Task: estimate the r²SCAN with semicore states result for an In atom (bonded to 6 O at 2.13 to 2.35 Å) in a-InGaZnO (In:Ga:Zn = 2:2:1) (no defects, quench #3) (remark: such values missed their lab check, which had only other elements; a learned potential made the glass).
Answer: quadrupole coupling C_Q of ¹¹⁵In 155 MHz

Q: What does HSE06 on r²SCAN geometries give for an In atom (bonded to 6 O at 2.07 to 2.28 Å) in a-InGaZnO (In:Ga:Zn = 3:1:1) (no defects, quench #2) (remark: such values missed their lab check, which had only other elements; a learned potential made the glass)?
A: The quadrupole coupling C_Q of ¹¹⁵In is -218 MHz.

Task: estimate the DFT-r2SCAN result for an In atom (bonded to 5 O; 3.50 Å from the defect) at an O vacancy (charge +2; the missing O was bonded to 2 In, 1 Ga and 1 Zn; nearest metals In at 2.1 Å, Zn at 2.4 Å, Ga at 2.4 Å, In at 2.7 Å and In at 3.5 Å) in a-InGaZnO (In:Ga:Zn = 2:1:1) (remark: such values missed their lab check, which had only other elements; a learned potential made the glass; the structure isn't a minimum in HSE06).
Answer: quadrupole coupling C_Q of ¹¹⁵In -314 MHz and field-gradient asymmetry η 0.43

Task: estimate the LAK on r²SCAN geometries result for an In atom (bonded to 6 O; 3.76 Å from the defect) (the higher in coupling of 2 such) at an O vacancy holding one H (charge +1; as H on metal; the missing O was bonded to 1 In and 3 Zn; nearest metals Zn at 1.9 Å, Zn at 2.3 Å, In at 2.6 Å, Zn at 2.9 Å and Ga at 3.2 Å) in amorphous InGaZnO4 (cooled at 270 K/ps) (remark: such values missed their lab check, which had only other elements; a learned potential made the glass; includes a lasting rearrangement of the glass).
Answer: quadrupole coupling C_Q of ¹¹⁵In -97 MHz

Q: What does HSE06 on r²SCAN geometries give for an In atom (bonded to 6 O at 2.10 to 2.41 Å) (the higher in coupling of 2 such) in amorphous In-Ga oxide (In:Ga = 3:1) (defect-free, quenched sample 4) (remark: such values missed their lab check, which had only other elements; a learned potential made the glass)?
A: The quadrupole coupling C_Q of ¹¹⁵In is 167 MHz.

Q: What does LAK on r²SCAN geometries give for an In atom (neighbours O at 2.08, 2.16, 2.17, 2.21 and 2.26 Å; H at 1.98 Å; nearest metal In at 3.30 Å; 1.98 Å from the defect) at an O vacancy holding one H (charge +1; as H on metal; the missing O was bonded to 3 In; nearest metals In at 2.0 Å, In at 2.2 Å, In at 2.5 Å, In at 3.2 Å and In at 3.7 Å) in In₂O₃ in the amorphous state (remark: such values missed their lab check, which had only other elements; a learned potential made the glass)?
A: The quadrupole coupling C_Q of ¹¹⁵In is 162 MHz and the field-gradient asymmetry η is 0.59.

Q: What does LAK on r²SCAN geometries give for an In atom (with a share of the trapped electrons; neighbours O at 2.10, 2.22, 2.28 and 2.31 Å; nearest metal Ga at 2.90 Å; 1.8 Å from the defect) at an O vacancy (charge 0; the missing O was bonded to 3 In and 1 Ga; nearest metals Ga at 1.5 Å, In at 1.8 Å, In at 2.3 Å, In at 2.8 Å and In at 3.8 Å) in a-InGaZnO (In:Ga:Zn = 4:1:1) (remark: such values missed their lab check, which had only other elements; a learned potential made the glass)?
A: The quadrupole coupling C_Q of ¹¹⁵In is -302 MHz and the field-gradient asymmetry η is 0.54.

Task: estimate the HSE06 on r²SCAN geometries result for an In atom (bonded to 6 O; 2.66 Å from the defect) at interstitial H (charge +1; as a hydroxyl; nearest metals Zn at 2.5 Å, In at 2.5 Å, In at 2.7 Å, In at 2.7 Å and In at 2.8 Å) in In-Zn-O in the amorphous phase (In:Zn at. ratio 1:2) (remark: such values missed their lab check, which had only other elements; a learned potential made the glass).
Answer: quadrupole coupling C_Q of ¹¹⁵In -122 MHz

Q: What does HSE06 on r²SCAN geometries give for an In atom (bonded to 6 O at 2.13 to 2.22 Å) in a-InGaZnO (In:Ga:Zn = 10:1:1) (no defects, quench #3) (remark: such values missed their lab check, which had only other elements; a learned potential made the glass)?
A: The quadrupole coupling C_Q of ¹¹⁵In is 150 MHz.

Task: estimate the LAK on r²SCAN geometries result for an In atom (bonded to 6 O at 2.10 to 2.36 Å) in a-InGaZnO (In:Ga:Zn = 3:1:2) (no defects, quench #6) (remark: such values missed their lab check, which had only other elements; a learned potential made the glass).
Answer: quadrupole coupling C_Q of ¹¹⁵In -105 MHz

Task: estimate the DFT-r2SCAN result for an In atom (bonded to 6 O at 2.16 to 2.35 Å) in In-Zn-O in the amorphous phase (In:Zn at. ratio 5:1) (no defects, quench #2) (remark: such values missed their lab check, which had only other elements; a learned potential made the glass).
Answer: quadrupole coupling C_Q of ¹¹⁵In 142 MHz and field-gradient asymmetry η 0.68

Q: What does DFT-r2SCAN give for an In atom (bonded to 6 O at 2.09 to 2.47 Å) in amorphous In-Ga oxide (In:Ga = 2:1) (defect-free, quenched sample 1) (remark: such values missed their lab check, which had only other elements; a learned potential made the glass)?
A: The quadrupole coupling C_Q of ¹¹⁵In is -243 MHz and the field-gradient asymmetry η is 0.58.

Q: What does HSE06 on r²SCAN geometries give for an In atom (neighbours O at 2.06, 2.06, 2.12, 2.19 and 2.22 Å; nearest metal Zn at 3.00 Å; 2.7 Å from the defect) at interstitial H (charge +1; as a hydroxyl; nearest metals In at 2.6 Å, In at 2.7 Å, Zn at 2.9 Å, In at 3.2 Å and In at 3.3 Å) in amorphous In-Ga-Zn oxide (In:Ga:Zn = 4:2:3) (remark: such values missed their lab check, which had only other elements; a learned potential made the glass)?
A: The quadrupole coupling C_Q of ¹¹⁵In is 124 MHz and the field-gradient asymmetry η is 0.43.

Task: estimate the DFT-r2SCAN result for an In atom (bonded to 5 O at 2.04 to 2.16 Å) (the lower in coupling of 2 such) in In-Ga-O in the amorphous phase (In:Ga at. ratio 1:1) (no defects, quench #4) (remark: such values missed their lab check, which had only other elements; a learned potential made the glass; the sign means little, as η is near 1).
Answer: quadrupole coupling C_Q of ¹¹⁵In -178 MHz and field-gradient asymmetry η 0.97

Q: What does LAK on r²SCAN geometries give for an In atom (bonded to 6 O; to 5 O without the defect; 2.52 Å from the defect) at interstitial H (charge +1; as a hydroxyl; nearest metals Zn at 2.4 Å, In at 2.5 Å, In at 2.8 Å, In at 3.0 Å and In at 3.1 Å) in a-InGaZnO (In:Ga:Zn = 5:1:3) (remark: such values missed their lab check, which had only other elements; a learned potential made the glass)?
A: The quadrupole coupling C_Q of ¹¹⁵In is -120 MHz.

Q: What does DFT-r2SCAN give for an In atom (bonded to 6 O at 2.09 to 2.36 Å) in amorphous In-Ga-Zn oxide (In:Ga:Zn = 2:3:1) (defect-free, quenched sample 2) (remark: such values missed their lab check, which had only other elements; a learned potential made the glass)?
A: The quadrupole coupling C_Q of ¹¹⁵In is 127 MHz and the field-gradient asymmetry η is 0.80.

Q: What does DFT-r2SCAN give for an In atom (neighbours O at 2.12, 2.15, 2.17 and 2.26 Å; H at 1.85 Å; nearest metal Zn at 3.14 Å; 1.85 Å from the defect) at an O vacancy holding two H (charge 0; as two H on metals; the missing O was bonded to 1 In, 1 Ga and 1 Zn; nearest metals Zn at 1.9 Å, Ga at 1.9 Å, In at 2.3 Å, Zn at 3.4 Å and Zn at 3.5 Å) in a-InGaZnO (In:Ga:Zn = 5:1:6) (remark: such values missed their lab check, which had only other elements; a learned potential made the glass)?
A: The quadrupole coupling C_Q of ¹¹⁵In is -172 MHz and the field-gradient asymmetry η is 0.67.

Task: estimate the LAK on r²SCAN geometries result for an In atom (bonded to 5 O and 1 H; to 5 O without the defect; 1.94 Å from the defect) at interstitial H (charge -1; as H on metal; nearest metals Zn at 1.6 Å, In at 1.9 Å, Zn at 2.4 Å, Zn at 2.7 Å and In at 2.8 Å) in amorphous In-Zn oxide (In:Zn = 1:1) (remark: such values missed their lab check, which had only other elements; a learned potential made the glass; usually not the lowest form at this charge).
Answer: quadrupole coupling C_Q of ¹¹⁵In 96 MHz

Q: What does HSE06 on r²SCAN geometries give for an In atom (bonded to 6 O at 2.11 to 2.44 Å) in a-InGaZnO (In:Ga:Zn = 3:2:1) (no defects, quench #1) (remark: such values missed their lab check, which had only other elements; a learned potential made the glass)?
A: The quadrupole coupling C_Q of ¹¹⁵In is -229 MHz.

Q: What does LAK on r²SCAN geometries give for an In atom (bonded to 5 O; 3.38 Å from the defect) at interstitial H (charge -1; as H on metal; nearest metals Zn at 1.6 Å, Zn at 1.7 Å, Zn at 2.4 Å, Zn at 2.6 Å and Zn at 3.1 Å) in amorphous In-Zn oxide (In:Zn = 1:5) (remark: such values missed their lab check, which had only other elements; a learned potential made the glass; usually not the lowest form at this charge)?
A: The quadrupole coupling C_Q of ¹¹⁵In is -297 MHz.